Crystal	Space group	Case	Functional	Remark	VBM depth below vacuum [eV]	expt.
α-cristobalite SiO2	P41212	(001) surface, 5.3 Å film	PBEsol	-	7.70	SiO2 (amorphous): ionisation energy = 9.4 eV
MoS<sub>4</sub>Se<sub>2</sub>W<sub>2</sub>	-	two-dimensional (2D) nanosheet	WC	-	5.63	-
yttrium scandium indium nitride YSc<sub>2</sub>InN<sub>4</sub>	No. 119	(100) surface plane, 11.6 Å slab	HSEsol	-	4.26	-
SrZrO2	R3m	(11-20) surface, 5.5 Å film	HSE06	-	2.72	-
Bi<sub>2</sub>Sb<sub>4</sub>Te<sub>9</sub>	-	two-dimensional (2D) nanosheet	HSE06@PBE	-	5.32	-
(100)-oriented NbPS<sub>4</sub> surface	No. 82	8.4 Å slab	PBEsol	doubtful: the cells may differ in a second way, such as a distortion that only some of them made, so their differences needn't come from the stated change	5.87	-
(110)-oriented magnesium oxide surface	No. 216	6.5 Å slab	PBEsol	-	5.62	MgO (Fm-3m): ionisation energy = 6.7 eV (MIES)
strontium calcium oxide SrCa<sub>3</sub>O<sub>4</sub>	No. 12	(010) surface plane, 8.6 Å slab	PBEsol	-	3.42	-